r2SCAN meta-GGA run on Sn₂Cu₂Sr [#12], (401̄)-oriented surface finished: molecular CO₂ adsorption energy (DFT, r2SCAN) = -0.82 eV
r2SCAN+rVV10 run on anti-Ruddlesden–Popper Ca₄As₂O finished: formation energy from the elements = -1.98 eV atom⁻¹
RPA, on RPBE's structures run on TaTi₃N₄ [#221], (100)-oriented surface finished: CO adsorption energy E_ads calculated within the random-phase approximation (RPA) = -0.81 eV
r2SCAN meta-GGA run on Zn₃P₂S₈ [#5], (201̄)-oriented surface finished: surface energy per unit area = 0.21 J/m^2
HSE06 hybrid DFT run on Sn₂ZnBeAs₄ [#121] finished: mean atomic volume = 23.7 Å³ per atom
r2SCAN meta-GGA run on Al₃InAs₄ [#215] finished: incompressibility = 71 GPa
r2SCAN+rVV10 run on Hg₂Ti₄N [#227] finished: density ρ = 9.30 g/cm³, energy relative to the most stable decomposition products = 210 meV/atom, cohesive energy per atom = 4.27 eV atom⁻¹, DOS at the Fermi level = 0.62 per eV per atom
r2SCAN meta-GGA run on Zn₂Cu₉La [#141] finished: total magnetic moment per atom = 0.00 μB per atom
HSE06 hybrid DFT run on Sn₂MnZnO₆ [#146] finished: calculated Eg (direct) = 2.07 eV
r2SCAN meta-GGA run on Ce₃GeTe₂ [#12], (111)-oriented surface finished: work function φ = 2.90 eV
r2SCAN+rVV10 run on CsAsF₆ [#148] finished: density ρ = 4.15 g/cm³, energy relative to the most stable decomposition products = -294 meV/atom, cohesive energy per atom = 3.85 eV atom⁻¹
r2SCAN+U run on BiNiO(AsO4) [P-1] finished: density ρ = 6.71 g/cm³, energy relative to the most stable decomposition products = -12 meV/atom